Simulation summary

crystal; space group; system; theory; result
ordered Mg0.5Zn0.5In2O4; F-43m; -3% (001) biaxial strain; PET-OMat-S (machine-learned potential); cell volume per atom 12.9 Å³/atom
RuBr3; P63/mcm; -; PBE+D3(BJ); near-Fermi-level density of states (DOS, window half-width ≈ 0.2 eV) 0.736 states/eV per atom